{"formula": "SrCaMg4O6 (strontium calcium magnesium oxide)", "sg": "C2/m, #12", "xc": "mBEEF", "ΔHf [eV per atom]": -2.93}
{"formula": "intermetallic Ir4In3Sn3", "sg": "P2/m, #10", "xc": "DFT-r2SCAN", "ΔHf [eV per atom]": -0.23}
{"formula": "Bi2Sb4SeTe8", "sg": "C2/m", "case": "sheet, 1 layer", "xc": "SG4", "remark": "doubtful: it includes the strain energy of another functional's geometry", "ΔHf [eV per atom]": -0.14}
{"formula": "Y2O2Cl5", "sg": "Cmmm, #65", "xc": "DFT-PBEsol", "ΔHf [eV per atom]": -1.62}